{"compound": "rutile WO₂", "space_group": "No. 136", "system": "at a pressure of 4.5 GPa", "method": "SCAN", "density of states within about 0.2 eV of the Fermi energy [states/eV per atom]": 0.272}
{"compound": "Hf6HgBi2", "space_group": "P-62m", "method": "HSE", "density of states within about 0.2 eV of the Fermi energy [states/eV per atom]": 0.423}
{"compound": "Ni2In", "space_group": "Cmcm", "system": "+3% uniaxial strain along [100]", "method": "r²SCAN", "density of states within about 0.2 eV of the Fermi energy [states/eV per atom]": 0.692, "strain energy Es [meV per atom]": 1.987, "σ (uniaxial, tension positive) [GPa]": 1.837}
{"compound": "orthorhombic NbIr₂Co", "space_group": "No. 63", "method": "r²SCAN", "density of states within about 0.2 eV of the Fermi energy [states/eV per atom]": 0.503}
{"compound": "PtPd", "space_group": "Pmmn", "method": "SCAN+rVV10", "density of states within about 0.2 eV of the Fermi energy [states/eV per atom]": 1.728, "avg. Fermi velocity vF [10⁵ m/s]": 2.914}
{"compound": "1T-TiS₂", "method": "GFN1-xTB (tight binding)", "remark": "doubtful: it relaxed to a cell whose proportions differ from the given one's by over 8%", "density of states within about 0.2 eV of the Fermi energy [states/eV per atom]": 1.690, "avg. Fermi velocity vF [10⁵ m/s]": 0.489, "Hill shear modulus [GPa]": 14.60, "aggregate Young's modulus Y (VRH) [GPa]": 39.74, "elastic constant C11 [GPa]": 114.7, "elastic constant C12 [GPa]": 24.46}
{"compound": "monoclinic SiMnSe₄", "space_group": "No. 12", "system": "under biaxial strain of +0.5% in the (100) plane", "method": "r2SCAN+rVV10", "density of states within about 0.2 eV of the Fermi energy [states/eV per atom]": 0.129, "electron spin polarization in an energy window around EF [%]": 23.78, "maximum local spin moment [Bohr magnetons]": 3.270, "strain energy Es [meV per atom]": 0.431, "average of the two in-plane principal stresses (tension taken as positive) [GPa]": 0.616}
{"compound": "tetragonal Mo₂FeB₂", "space_group": "No. 127", "system": "under biaxial strain of +2.4% in the (110) plane", "method": "mBEEF", "density of states within about 0.2 eV of the Fermi energy [states/eV per atom]": 0.473, "electron spin polarization in an energy window around EF [%]": 10.01, "maximum local spin moment [Bohr magnetons]": 2.147}